Calculated properties

| formula | system | functional | net Bader charge on the adsorbate [e] | work function change on adsorption [eV] | highest harmonic wavenumber of the adsorbate [cm-1] |
|---|---|---|---|---|---|
| CH3O adsorbed on Ru(0001) precovered with 1.3 hfac per nm² | 1.59 nm² cell, hfac: hexafluoroacetylacetonate | rev-vdW-DF2 | -0.43 | -0.22 | 3019 |